Simulation summary

Li₂Ba₃PaO₆ (P3̄m1) by r2SCAN → unscreened Drude plasma energy 1.83 eV, lowest bare plasma energy over all polarisations 0.07 eV, lowest-energy plasmon 1.22 eV, interband absorption edge 0.79 eV, optical transparency window width ΔE above the plasmon 3.48 eV, solar absorptance of an opaque sample 83 %
CrIr5P (P4/mmm) by r2SCAN → unscreened Drude plasma energy 5.14 eV, lowest bare plasma energy over all polarisations 4.83 eV, plasmonic FOM (−Re ε/Im ε) at 633 nm 0.21, solar absorptance of an opaque sample 36 %, visible light transmittance of a 10 nm film 18 %, width of the photon-energy range with hyperbolic dispersion 0.00 eV